At the vdW-DF-C09 level, PbS [P63mc, No. 186] (remark: doubtful: this method may have relaxed the cell to another structure than the given one) shows a calculated HOMO-LUMO gap of 0.000 eV. According to PBEsol, CoCu4 [C2/m, No. 12] has a volume of 11.1 A^3/atom.